| Compound | Space group | Case | Theory | Remark | Result |
|---|---|---|---|---|---|
| SiC | F-43m | coherent twin boundary on (111), a rotation twin, under 3% tensile strain along the plane's normal, counting the work against that constant stress, repeated every 36 Å | r2SCAN | not checked against measurements; a shift away from the gap comes only from the repetition; not converged with the faults' spacing | computed narrowing of the energy gap E$_g$ -0.055 eV; ΔE$_{VBM}$ (E$_{VBM}$ minus that of the perfect crystal) 0.013 eV; CBM shift relative to the perfect crystal 0.068 eV |
| zinc telluride | F$\bar{4}$3m, No. 216 | coherent twin boundary with (111) as the twin plane, a rotation twin, under 3% tensile strain along the plane's normal, counting the work against that constant stress, repeated every 36 Å | HSE06 on r²SCAN geometries | not checked against measurements; a shift away from the gap comes only from the repetition | computed narrowing of the energy gap E$_g$ 0.001 eV; ΔE$_{VBM}$ (E$_{VBM}$ minus that of the perfect crystal) 0.005 eV; CBM shift relative to the perfect crystal 0.004 eV |
| gallium phosphide | F$\bar{4}$3m, No. 216 | antiphase boundary with (110) as its boundary plane, after sliding sideways from the ideal structure, repeated every 29 Å | HSE06 on r²SCAN geometries | not checked against measurements | computed narrowing of the energy gap E$_g$ 0.560 eV; ΔE$_{VBM}$ (E$_{VBM}$ minus that of the perfect crystal) 0.434 eV; CBM shift relative to the perfect crystal -0.126 eV; computed bandgap of the fault-free crystal 2.258 eV |
| AlN | P63mc | inversion domain boundary of the type IDB* on (10-10), under 2% tensile biaxial strain in the plane, repeated every 30 Å | r2SCAN | not checked against measurements | computed narrowing of the energy gap E$_g$ 0.075 eV; ΔE$_{VBM}$ (E$_{VBM}$ minus that of the perfect crystal) 0.069 eV; CBM shift relative to the perfect crystal -0.006 eV |
| aluminum antimonide | F$\bar{4}$3m, No. 216 | (111) intrinsic stacking fault, under 2% compressive biaxial strain in the plane, repeated every 50 Å | TASK on r²SCAN geometries | not checked against measurements; a shift away from the gap comes only from the repetition | computed narrowing of the energy gap E$_g$ -0.011 eV; ΔE$_{VBM}$ (E$_{VBM}$ minus that of the perfect crystal) 0.020 eV; CBM shift relative to the perfect crystal 0.030 eV |
| CdSe | P63mc | inversion domain boundary of the type IDB* on (10-10), after sliding sideways from the ideal structure, repeated every 30 Å | HSE06 on r²SCAN geometries | not checked against measurements; a shift away from the gap comes only from the repetition | computed narrowing of the energy gap E$_g$ -0.017 eV; ΔE$_{VBM}$ (E$_{VBM}$ minus that of the perfect crystal) 0.001 eV; CBM shift relative to the perfect crystal 0.018 eV |
| indium phosphide | F$\bar{4}$3m, No. 216 | coherent twin boundary with (111) as the twin plane, a rotation twin, under 2% tensile biaxial strain in the plane, repeated every 34 Å | r2SCAN | not checked against measurements; a shift away from the gap comes only from the repetition | computed narrowing of the energy gap E$_g$ -0.016 eV; ΔE$_{VBM}$ (E$_{VBM}$ minus that of the perfect crystal) -0.005 eV; CBM shift relative to the perfect crystal 0.011 eV |
| cadmium telluride | F$\bar{4}$3m, No. 216 | (111) intrinsic stacking fault, under 3% compressive strain along the plane's normal, counting the work against that constant stress, repeated every 51 Å | TASK on r²SCAN geometries | not checked against measurements; a shift away from the gap comes only from the repetition | computed narrowing of the energy gap E$_g$ -0.017 eV; ΔE$_{VBM}$ (E$_{VBM}$ minus that of the perfect crystal) -0.006 eV; CBM shift relative to the perfect crystal 0.010 eV |
| gallium arsenide | P6$_3$mc, No. 186 | (11$\bar{2}$0) prismatic stacking fault, with a shift of 1/2[1-101], repeated every 30 Å | r2SCAN | not checked against measurements; a shift away from the gap comes only from the repetition | computed narrowing of the energy gap E$_g$ 0.031 eV; ΔE$_{VBM}$ (E$_{VBM}$ minus that of the perfect crystal) 0.033 eV; CBM shift relative to the perfect crystal 0.002 eV |
| Si | Fd-3m | extrinsic stacking fault on (111), repeated every 50 Å | HSE06 on r²SCAN geometries | a shift away from the gap comes only from the repetition | computed narrowing of the energy gap E$_g$ 0.022 eV; ΔE$_{VBM}$ (E$_{VBM}$ minus that of the perfect crystal) 0.052 eV; CBM shift relative to the perfect crystal 0.030 eV |
| zinc oxide | P6$_3$mc, No. 186 | I$_2$ stacking fault on (0001), repeated every 47 Å | r2SCAN | not checked against measurements | computed narrowing of the energy gap E$_g$ 0.053 eV; ΔE$_{VBM}$ (E$_{VBM}$ minus that of the perfect crystal) 0.030 eV; CBM shift relative to the perfect crystal -0.024 eV |
| cadmium sulfide | P6$_3$mc, No. 186 | I$_2$ stacking fault on (0001), under 2% compressive biaxial strain in the plane, repeated every 48 Å | TASK on r²SCAN geometries | not checked against measurements | computed narrowing of the energy gap E$_g$ 0.019 eV; ΔE$_{VBM}$ (E$_{VBM}$ minus that of the perfect crystal) 0.004 eV; CBM shift relative to the perfect crystal -0.015 eV |